QSGW run on Cu2SnSeS2 (space group Cmc21) finished: calculated energy band gap = 1.00 eV
r2SCAN run on ScIn(PO4)2 (space group C2/m), (10-1) surface finished: surface energy per unit area = 0.92 J/m^2